Sr2TiRuO6 in I4/m, +1.6% biaxial strain in the (001) plane
functional: PBEsol
remark: doubtful: the run may have ended in a false, metastable or unconverged electronic or spin state
total magnetic moment per atom: 0.00 μB/atom

Ga3N2As in I-4m2
functional: AM05
volume per atom: 14.5 Å3/atom

BaPbSn2O6 in Amm2
functional: r2SCAN
calculated band gap: 1.78 eV

Ge2Sb2Te5 in P1, P1 ordering, 56% unlike pairs
functional: PET-OMAD-S (machine-learned potential)
volume per atom: 29.8 Å3/atom

YGaN2 in P3m1
functional: PBEsol
volume per atom: 14.6 Å3/atom

GeC in P3m1, -4.5% biaxial strain in the (0001) plane
functional: PBEsol
lowest zone-center optical phonon frequency (negative if imaginary): 56.47 1/cm
mean electronic dielectric constant ε_∞: 7.744
long-wavelength refractive index n_∞ averaged over polarisation directions: 2.783
birefringence (n_e − n_o): 0.174

Sc2Sb2S3Se3 in R3m, 1 GPa
functional: optB88-vdW
reciprocal of the direction-averaged inverse hole effective mass: 0.955 m₀

LaScHf2O7 in C2, using the YScHf2O7 cell parameters
functional: PBEsol
nearest-neighbor distance averaged over all atoms: 1.995 Å
mean bond length between the La site and its 6 nearest neighbours: 2.370 Å

brucite H2MgO2 in P-3m1
functional: rVV10
calculated density: 2.366 g cm⁻³
nearest-neighbor distance averaged over all atoms: 1.199 Å
a-axis length: 3.178 Å
unit cell dimension c: 4.680 Å
mean bond length between the Mg site and its 6 nearest neighbours: 2.110 Å
experimental value: density 2.39 g/cm³ (brucite), a = 3.147, c = 4.769 Å (brucite)

SnSiGe2 in I-42d
functional: PBE
remark: without LO-TO splitting
ω_max(Γ): 375 1/cm

SnGe3S4 in Pm
functional: SevenNet-l3i5 (machine-learned potential)
remark: doubtful: it includes the strain energy of another functional's geometry
formation energy per atom: -0.30 eV/atom

LaLuTi2O6 in P4/mmm, on the lattice of LaLuAl2O6
functional: PBE
mean density of states in a window of roughly ±0.2 eV centred on E_F: 0.346 states/eV per atom